3C-SiC (F-43m), interstitial Co, charge +1, 2 unpaired electrons, no free-carrier scattering, 1e20 defects/cm³ / HSE06 (partly with r2SCAN force constants) + T-matrix and Boltzmann transport (remark: the same calculation in r2SCAN missed its lab check on dopants that give free carriers; the defect's scattering is probably a little low; leaves out scattering by the defect's spin or reorientation; from a small supercell, whose images affect the defect strongly) / defect contribution to the mean phonon scattering rate at 2 THz 0.57 ns⁻¹ / defect contribution to the mean phonon scattering rate at 3 THz 5.4 ns⁻¹ / defect contribution to the mean phonon scattering rate at 4 THz 90 ns⁻¹ / defect contribution to the mean phonon scattering rate at 6 THz 180 ns⁻¹ / defect contribution to the mean phonon scattering rate at 8 THz 80 ns⁻¹ / defect contribution to the mean phonon scattering rate at 12 THz 92 ns⁻¹
one adsorbed Ta atom on a (100)-oriented Cu substrate compressed by 1.5% along both in-plane directions / r2SCAN+rVV10 (remark: functionals disagree on its spin) / nearest-neighbor Cu distance at the lowest-energy site 2.45 Å / adatom height at the lowest-energy site, relative to the outermost atom of the clean surface 1.69 Å / Bader charge in the most favourable adsorption site 0.67 e / magnitude of the adatom's Hirshfeld magnetic moment (spin only) at the lowest-energy site 1.27 Bohr magnetons
Pd2Al3 (P-3m1), free-standing 0.8 nm thick (10-10) film, 7 atomic layers, both faces Al-terminated, 300 K, current along [1-210] / RPBE on rescaled r2SCAN geometries (remark: not checked against measurements) / width-normalized ballistic conductance 4.79 G₀/nm / Sharvin conductance per unit area 0.456 ×10¹⁵ S/m² / ballistic conductance per area normalized to the bulk value 0.835 / (σ/τ)/(σ/τ)_bulk at equal constant τ 0.632
monoclinic hafnium(IV) oxide, silicon–niobium complex (Si$_{Hf}$–Nb$_{Hf}$), charge -2, spin 1/2, about C1 symmetry, nucleus: O with 1 Si at 1.68 Å and 2 Hf at 2.11 to 2.19 Å, 4.43 Å from the atom with the most spin / hybrid DFT (HSE06) (remark: may be spin-contaminated) / smallest-magnitude principal value of the ¹⁷O hyperfine tensor 53.8 MHz / principal component of A(¹⁷O) with the second-largest magnitude 55.6 MHz / ¹⁷O HFC principal value A$_{ii}$ (greatest in magnitude) 80.8 MHz / A$_{iso}$^core(¹⁷O) -5.30 MHz
rutile tin(IV) oxide, technetium dopant on a tin site, charge +1, spin 1, about C2h symmetry, nucleus: Tc with 6 O at 1.94 to 1.99 Å, part of the defect and with the most spin / DD-PBE0 on HSE06 geometries (remark: not checked against measurements) / ⁹⁹Tc nuclear quadrupole coupling constant (NQCC), eQV_zz/h 50.5 MHz
clean Co(0001) surface, Cl atom (bonded to 3 Co of the surface; one of 2 alike) of reacted WCl6 (split into Cl4W (on Co) and 2 × Cl (on Co)), coverage 1.19 per nm² / r2SCAN+rVV10 (remark: other products may be lower) / closest Cl–Co contact distance to the surface 2.30 Å / Cl-Co bond length to surface (max) 2.39 Å / height z (z = 0 at the top heavy atom of the adsorbate-free surface) 1.9 Å
H absorbed interstitially just under the Al-terminated Al$_{3}$Ta(110) surface, 1.4 H atoms/nm², most stable site 2.15 to 5 Å deep / rev-vdW-DF2 / largest shift in a host atom's position 0.12 Å / strain energy in the host matrix 0.18 eV
c-boron monoarsenide, zirconium dopant on a boron site, charge +1, Zr relaxed off the site / PBEsol (partly with r2SCAN force constants) + T-matrix (remark: not checked against measurements; from a small supercell, whose images affect the defect strongly) / lowest resonance frequency of phonon scattering from scattering phase shifts, sharp and broad resonances alike 3.1 THz
reaction TiCpCl3* → TiCl3* + (Cp)* on Al-terminated γ-TiAl(110) precovered with 7.3 Cl per nm², 1.37 nm² cell / harmonic transition-state theory on optB88-vdW//rev-vdW-DF2 (remark: the same calculation in rev-vdW-DF2 missed its lab check on clean surfaces' barriers; the surface itself rearranges; the layer rearranges into a lower form than its reference; the program warned about an electronic state; counts from the reactant's rearranged layer; the search may have missed a lower arrangement of the layer; may include a further rebuilding of the surface; the layer is metastable; a lower path may have been missed; only an estimate, as no saddle converged; may be too fast, as any rise to the separated fragments isn't counted) / log10 k$_{fwd}$ (s⁻¹) at 200 °C -13.9 / log10 k$_{fwd}$ (s⁻¹) at 300 °C -9.2 / log10 k$_{fwd}$ (s⁻¹) at 400 °C -5.9
SiH$_{4}$* → SiH$_{3}$* + H* on tetragonal MoSi$_{2}$(112), Si-terminated, 2.4 (CH$_{3}$)$_{3}$CN nm⁻² precoverage, 1.65 nm² cell / RPBE//rev-vdW-DF2 (remark: not checked against measurements) / ΔE$_{r}$ (each adsorbed species calculated separately) -0.39 eV
hydroxylated α-quartz SiO$_{2}$(0001) (9.7 geminal silanols/nm²), etch step (*O)2SiF2 + HCl(g) + NH3(g) → (*O)SiClF2 + *OH + NH3(g) (HCl breaking the Si-O back bond, with NH3 as the proton's relay), 1.44 nm² cell / rev-vdW-DF2//r2SCAN+rVV10 (remark: r2SCAN+rVV10 missed its lab check on barriers; a better way to the gas may need less; a higher saddle may lie on the way; a proton is already shared or passed in the adsorbed state; the saddle covers only a later part of the step) / ΔE$_{overall}$ (maximum of later-state minus earlier-state energy, incl. desorption) 2.18 eV
amorphous In-Zn oxide (In:Zn = 2:1), In atom (neighbours O at 2.18, 2.19, 2.20, 2.20 and 2.23 Å; H at 1.92 Å; nearest metal In at 3.03 Å; 1.92 Å from the defect) at an O vacancy holding one H (charge -1; as H on metal; the missing O was bonded to 3 In; nearest metals In at 1.7 Å, In at 1.9 Å, In at 2.2 Å, In at 3.3 Å and In at 3.7 Å) / LAK on r2SCAN geometries (remark: such values missed their lab check, which had only other elements; a learned potential made the glass; it may ionize in a larger cell; metals trap two of the electrons, and in HSE06 such forms are almost never as stable as charge +1) / ¹¹⁵In NQCC (C_Q) 95 MHz / electric-field-gradient (EFG) asymmetry η 0.64
gold dialuminide (Fm-3m), argon interstitial migration, on the way Ar takes a site of Al and pushes that atom out, under 1 bar of Ar, as if the solution stayed dilute and no compound formed / r2SCAN + harmonic transition-state theory (remark: not checked against measurements; one saddle of the network is mostly a move of host atoms, with an assumed prefactor) / common logarithm of the permeability coefficient in atoms per metre per second at 100 °C -76.5 / common logarithm of the permeability coefficient in atoms per metre per second at 400 °C -34.9 / common logarithm of the permeability coefficient in atoms per metre per second at 800 °C -15.6
the first transition state in the aqueous oxidation of the Si-H bond of Si(OH)-H on an edge of a ten-atom cage cut from silicon and capped with H, as on a (100) face (a cluster model of silicon) by H2O2 with F⁻, 3 further explicit waters, etchant at 1 mol/L, its parts already together, multistep oxidation; at this point: Si-O forms and H transfer / B3LYP-D4/C-PCM / Si–H distance to the leaving group 1.488 Å / magnitude of the imaginary vibrational frequency 189 1/cm / r(Si–O, forming) 2.037 Å / angle of the bond being formed to the leaving-group bond 83 °
Si in place of Hf at the 180° domain wall on (010) in polar orthorhombic (Pca21) Hf0.5Zr0.5O2, with the tetragonal pattern kept and the polar layers in register, cations ordered in planes that alternate along c, at -1% biaxial strain across the polar axis, charge 0, defect at (0, 0, 0) of the non-polar parent's cell, one defect per 53 Å² of wall / r2SCAN+rVV10 / shortest silicon bond at the most stable domain-wall position 1.67 Å / Q$_{B}$(Si), lowest-energy site at the wall 3.30 e / shortest bond length of Si in the energetically favoured domain 1.68 Å / net atomic charge of Si from Bader analysis, preferred domain 3.28 e
Al$_{2}$O$_{3}$ on arsenic-terminated (001) In$_{0.5}$Ga$_{0.5}$As, As atom (bonded to 3 As at 2.47 to 2.49 Å; 0.1 Å from the defect's centre; 8.4 Å into the In0.5Ga0.5As from the interface) at a Ga vacancy (charge +1; 8.4 Å into the In0.5Ga0.5As from the interface) in a stack / PBEsol ΔSCF on HSE06 geometries (remark: atoms' shifts narrowly missed their lab check; one small model of the interface; the alloy is an ordered stand-in; atoms move off their sites) / XPS binding-energy shift of As 3d from the same atom's defect-free value 1.17 eV / initial-state As 3d binding energy shift relative to the same atom in the defect-free structure 1.21 eV / final-state term of ΔE$_{B}$(As 3d) relative to the same atom in the defect-free model -0.04 eV